{"compound": "amorphous GaZnO_x (Ga/Zn = 5/1)", "system": "O atom (neighbours Ga at 1.83 Å (which has 4 O), Ga at 1.84 Å (4 O), Ga at 1.91 Å (4 O)), non-defective cell, melt-quench realization 5, spectrum broadened by 1 eV, photon energies calibrated using the experimental ZnO peak", "method": "r²SCAN with a full core hole", "remark": "such values missed their lab check; a learned potential made the glass", "oxygen K-edge XAS onset (0.25 Mb cross-section threshold) [eV]": 533.06, "normalized first moment of the O K-edge XAS spectrum over 528–548 eV [eV]": 539.07, "oxygen K-edge absorption peak energy (1st of 3 peaks) [eV]": 534.3, "position of the 2nd of 3 oxygen K-edge absorption peaks [eV]": 538.2, "photon energy at the 3rd of 3 O K-edge absorption maxima [eV]": 544.5}
{"compound": "In-Ga-Zn oxide (amorphous, 2:3:1 metal atomic ratio)", "system": "O atom (of a hydroxyl; neighbours In at 2.23 Å (which has 6 O), In at 2.26 Å (5 O), In at 2.40 Å (6 O); H at 0.984 Å; 0.98 Å from the defect) at interstitial H (charge +1; as a hydroxyl; nearest metals Ga at 2.5 Å, In at 2.6 Å, In at 2.6 Å, In at 2.8 Å and Zn at 3.2 Å), 1 eV smearing, energy calibration from the experimental ZnO peak position", "method": "r²SCAN with a full core hole", "remark": "such values missed their lab check; a learned potential made the glass; includes a lasting rearrangement of the glass", "oxygen K-edge XAS onset (0.25 Mb cross-section threshold) [eV]": 533.46, "normalized first moment of the O K-edge XAS spectrum over 528–548 eV [eV]": 538.97, "oxygen K-edge absorption peak energy (1st of 3 peaks) [eV]": 534.9, "position of the 2nd of 3 oxygen K-edge absorption peaks [eV]": 536.6, "photon energy at the 3rd of 3 O K-edge absorption maxima [eV]": 538.3}
{"compound": "amorphous Ga-Zn oxide (Ga:Zn = 1:1)", "system": "O atom (neighbours Ga at 1.91 Å (which has 4 O), Zn at 1.92 Å (4 O), Zn at 1.98 Å (4 O), Zn at 2.17 Å (4 O); 3.84 Å from the defect) at an O vacancy (charge 0; the missing O was bonded to 2 Ga and 1 Zn; nearest metals Ga at 1.5 Å, Ga at 1.7 Å, Ga at 3.5 Å, Ga at 3.6 Å and Zn at 3.6 Å), 1 eV broadening, energy scale calibrated to ZnO's measured peak", "method": "r²SCAN with a full core hole", "remark": "such values missed their lab check; a learned potential made the glass; includes a lasting rearrangement of the glass", "oxygen K-edge XAS onset (0.25 Mb cross-section threshold) [eV]": 532.67, "normalized first moment of the O K-edge XAS spectrum over 528–548 eV [eV]": 538.57, "oxygen K-edge absorption peak energy (1st of 2 peaks) [eV]": 536.4, "position of the 2nd of 2 oxygen K-edge absorption peaks [eV]": 542.7}
{"compound": "In-Ga-Zn oxide (amorphous, 10:1:1 metal atomic ratio)", "system": "O atom (neighbours In at 2.05 Å (which has 6 O), In at 2.10 Å (5 O), In at 2.10 Å (5 O); 2.07 Å from the defect) at an O vacancy (charge +2; the missing O was bonded to 3 In; nearest metals In at 1.8 Å, In at 2.4 Å, In at 2.5 Å, In at 3.2 Å and In at 3.3 Å), 1 eV smearing, energy calibration from the experimental ZnO peak position", "method": "r²SCAN with a full core hole", "remark": "such values missed their lab check; a learned potential made the glass", "oxygen K-edge XAS onset (0.25 Mb cross-section threshold) [eV]": 531.05, "normalized first moment of the O K-edge XAS spectrum over 528–548 eV [eV]": 538.73, "oxygen K-edge absorption peak energy (1st of 6 peaks) [eV]": 532.3, "position of the 2nd of 6 oxygen K-edge absorption peaks [eV]": 534.2, "photon energy at the 3rd of 6 O K-edge absorption maxima [eV]": 537.2, "O K-edge XANES peak energy (peak 4 of 6) [eV]": 541.0}
{"compound": "amorphous In-Ga-Zn oxide (In:Ga:Zn = 1:2:1)", "system": "O atom (neighbours Ga at 1.80 Å (which has 4 O), In at 2.09 Å (5 O), In at 2.25 Å (6 O)), defect-free, quenched sample 7, 1 eV broadening, energy scale calibrated to ZnO's measured peak", "method": "r²SCAN with half a core hole", "remark": "such values missed their lab check; a learned potential made the glass", "oxygen K-edge XAS onset (0.25 Mb cross-section threshold) [eV]": 531.90, "normalized first moment of the O K-edge XAS spectrum over 528–548 eV [eV]": 538.45, "oxygen K-edge absorption peak energy (1st of 3 peaks) [eV]": 533.6, "position of the 2nd of 3 oxygen K-edge absorption peaks [eV]": 536.9, "photon energy at the 3rd of 3 O K-edge absorption maxima [eV]": 543.4}
{"compound": "In-Ga-Zn oxide (amorphous, 2:1:2 metal atomic ratio)", "system": "hydroxyl's O at interstitial H (charge +1)", "method": "r²SCAN with a full core hole", "remark": "such values missed their lab check; a learned potential made the glass; some sites aren't minima in HSE06; some sites include a lasting rearrangement of the glass", "mean O K-edge absorption onset over 28 sites (cross-section threshold 0.25 Mb, 1 eV broadening, calibrated to the measured ZnO peak) [eV]": 533.42, "photon energy at which the O K-edge absorption cross-section rises to 0.25 Mb (lowest of 28 sites, 1 eV broadening, calibrated on the experimental ZnO peak) [eV]": 532.47, "highest site-resolved O K-edge NEXAFS onset (28 sites, threshold of 0.25 Mb, spectra broadened by 1 eV and calibrated to the experimental peak of ZnO) [eV]": 534.46, "spread (1 s.d.) of the X-ray absorption onset at the oxygen K edge among 28 sites [eV]": 0.49, "onset energy E_onset of the O K absorption edge at 0.25 Mb (average of the 4 sites with a first coordination shell of 2 In, 1 eV broadening, calibrated against the measured ZnO peak) [eV]": 532.80, "onset energy of oxygen K-shell absorption (0.25 Mb crossing, 1 eV spectral broadening, calibrated with the measured ZnO peak, average of the 3 atoms with bonds to 2 In and 1 Ga) [eV]": 533.26}
{"compound": "amorphous InZnO_x (In/Zn = 5/1)", "system": "O atom (neighbours In at 2.08 Å (which has 5 O), Zn at 2.11 Å (4 O), In at 2.20 Å (5 O), In at 2.36 Å (6 O); 2.85 Å from the defect) at an O vacancy (charge 0; the missing O was bonded to 2 In and 1 Zn; nearest metals Zn at 1.7 Å, In at 2.1 Å, In at 2.5 Å, Zn at 2.7 Å and In at 3.0 Å), 1 eV smearing, energy calibration from the experimental ZnO peak position", "method": "LAK with a full core hole on r²SCAN geometries", "remark": "such values missed their lab check; a learned potential made the glass; it may ionize in a larger cell", "oxygen K-edge XAS onset (0.25 Mb cross-section threshold) [eV]": 531.48, "normalized first moment of the O K-edge XAS spectrum over 528–548 eV [eV]": 538.12, "oxygen K-edge absorption peak energy (1st of 3 peaks) [eV]": 533.4, "position of the 2nd of 3 oxygen K-edge absorption peaks [eV]": 538.4, "photon energy at the 3rd of 3 O K-edge absorption maxima [eV]": 544.7}
{"compound": "amorphous In-Ga oxide (In:Ga = 2:1)", "system": "O atom (neighbours Ga at 1.82 Å (which has 4 O), In at 2.04 Å (5 O), In at 2.19 Å (6 O)), defect-free, quenched sample 4, 1 eV broadening, energy scale calibrated to ZnO's measured peak", "method": "r²SCAN with a full core hole", "remark": "such values missed their lab check; a learned potential made the glass", "oxygen K-edge XAS onset (0.25 Mb cross-section threshold) [eV]": 531.83, "normalized first moment of the O K-edge XAS spectrum over 528–548 eV [eV]": 538.50, "oxygen K-edge absorption peak energy (1st of 4 peaks) [eV]": 533.7, "position of the 2nd of 4 oxygen K-edge absorption peaks [eV]": 537.6, "photon energy at the 3rd of 4 O K-edge absorption maxima [eV]": 539.8, "O K-edge XANES peak energy (peak 4 of 4) [eV]": 544.8}